First-principles data

Q: What does DFT (r2SCAN) give for monoclinic RbUF$_{4}$ (P2$_{1}$/m)?
A: The formation energy is -3.66 eV/atom.

Task: estimate the hybrid DFT (HSE06) result for trigonal BaAlSnH (P3m1).
Answer: formation energy -0.58 eV/atom

Q: What does DFT (r2SCAN) give for BaFe2S4 (I422)?
A: The formation energy is -1.17 eV/atom.

Task: estimate the DFT (r2SCAN) result for cubic Rb$_{2}$TcI$_{6}$ (Fm$\bar{3}$m).
Answer: formation energy -0.95 eV/atom

Q: What does DFT (r2SCAN) give for tetragonal AcMn$_{2}$Al$_{2}$ (I4/mmm)?
A: The formation energy is -0.24 eV/atom.

Q: What does hybrid DFT (HSE06) give for Li2FeVO4 (Imm2)?
A: The formation energy is -2.25 eV/atom.

Q: What does DFT (r2SCAN) give for tetragonal Li$_{2}$BeSiO$_{4}$ (I$\bar{4}$)?
A: The formation energy is -2.81 eV/atom.

Task: estimate the r2SCAN+rVV10 result for monoclinic As$_{2}$O$_{2}$Cl$_{6}$ (C2/m).
Answer: formation energy -0.82 eV/atom

Q: What does r2SCAN+U give for rhombohedral Zn$_{2}$Co$_{3}$FeO$_{8}$ (R$\bar{3}$m)?
A: The formation energy is -1.49 eV/atom.

Q: What does DFT (r2SCAN) give for HfZrO4 (P-4m2)?
A: The formation energy is -3.73 eV/atom.

Task: estimate the DFT (r2SCAN) result for D019 VCo3 (P63/mmc).
Answer: formation energy -0.04 eV/atom

Q: What does r2SCAN+U give for orthorhombic UO$_{2}$Cl$_{2}$ (Imma)?
A: The formation energy is -2.48 eV/atom.
In the lab, UO2Cl2 (Pnma) shows a formation enthalpy of -1243.6 kJ/mol (single crystal, 298.15 K, solution calorimetry).